Computed values

crystal  case  method  remark  E^f (q = -1) [eV]
interstitial O in amorphous In-Zn oxide (In:Zn = 1:3)  at a site where it rests at charge 0 as a peroxide ion, with O bonded to Zn at 1.98 Å, Zn at 2.00 Å, and O bonded to Zn at 1.99 Å, In at 2.14 Å, Fermi level at the conduction band minimum, against ½O2  DD-PBE0  a learned potential made the glass; not checked against measurements, and a related check on crystals missed; a single hole may be bound too weakly; one site in one model; includes a lasting rearrangement of the glass  0.48